| crystal | symmetry | method | result |
|---|---|---|---|
| Rb5Te2Cl2 | Cmce | r2SCAN+rVV10 | mean Bader charge on rubidium atoms 0.80 e; mean Bader charge on tellurium atoms -1.12 e; mean Bader charge on chlorine atoms -0.88 e |
| LiFeH2P2O6 | I-42d | r2SCAN+U | mean Bader charge on lithium atoms 0.91 e; mean Bader charge on iron atoms 2.06 e; mean Bader charge on hydrogen atoms -0.57 e; mean Bader charge on phosphorus atoms 3.67 e; mean Bader charge on oxygen atoms -1.53 e |
| AgIr5La8 | I-4 | DFT-r2SCAN | mean Bader charge on lanthanum atoms 1.33 e; mean Bader charge on iridium atoms -1.89 e; mean Bader charge on silver atoms -1.14 e |
| Ca4Si2O7F2 | P2_1/c | DFT-r2SCAN | mean Bader charge on calcium atoms 1.65 e; mean Bader charge on silicon atoms 3.31 e; mean Bader charge on oxygen atoms -1.64 e; mean Bader charge on fluorine atoms -0.85 e |
| CrTe5 | P2/m | r2SCAN+rVV10 | mean Bader charge on chromium atoms 0.97 e; mean Bader charge on tellurium atoms -0.19 e |
| CuNiMg2 | P4/mmm | DFT-r2SCAN | mean Bader charge on magnesium atoms 1.56 e; mean Bader charge on nickel atoms -1.70 e; mean Bader charge on copper atoms -1.41 e |
| NaRbSiF6 | P312 | DFT-r2SCAN | mean Bader charge on rubidium atoms 0.94 e; mean Bader charge on sodium atoms 0.91 e; mean Bader charge on silicon atoms 3.41 e; mean Bader charge on fluorine atoms -0.88 e |
| GaRu2CaP | I4mm | DFT-r2SCAN | mean Bader charge on calcium atoms 1.42 e; mean Bader charge on ruthenium atoms -0.48 e; mean Bader charge on gallium atoms 0.12 e; mean Bader charge on phosphorus atoms -0.58 e |
| Pb2Ba3Cl10 | R-3m | r2SCAN+rVV10 | mean Bader charge on barium atoms 1.62 e; mean Bader charge on lead atoms 1.39 e; mean Bader charge on chlorine atoms -0.76 e |
| Ga4Ag5 | I4/mmm | DFT-r2SCAN | mean Bader charge on silver atoms -0.09 e; mean Bader charge on gallium atoms 0.11 e |
| Ga5Sc | Cmmm | DFT-r2SCAN | mean Bader charge on scandium atoms 1.41 e; mean Bader charge on gallium atoms -0.28 e |
| MoPdAgO5 | C2/c | DFT-r2SCAN | mean Bader charge on silver atoms 0.88 e; mean Bader charge on palladium atoms 1.19 e; mean Bader charge on molybdenum atoms 2.70 e; mean Bader charge on oxygen atoms -0.95 e |
| Ga9ScY2 | P4/mmm | DFT-r2SCAN | mean Bader charge on yttrium atoms 1.47 e; mean Bader charge on scandium atoms 1.42 e; mean Bader charge on gallium atoms -0.48 e |
| C11H11NO4S | P-1 | r2SCAN+rVV10 | mean Bader charge on carbon atoms 0.18 e; mean Bader charge on hydrogen atoms 0.13 e; mean Bader charge on oxygen atoms -1.29 e; mean Bader charge on nitrogen atoms -1.39 e; mean Bader charge on sulfur atoms 3.19 e |
| TiZr4ScSi4 | P4/m | DFT-r2SCAN | mean Bader charge on scandium atoms 1.35 e; mean Bader charge on zirconium atoms 1.17 e; mean Bader charge on titanium atoms 0.93 e; mean Bader charge on silicon atoms -1.74 e |
| La4Pd3Au5 | Pm | DFT-r2SCAN | mean Bader charge on lanthanum atoms 1.59 e; mean Bader charge on palladium atoms -0.78 e; mean Bader charge on gold atoms -0.80 e |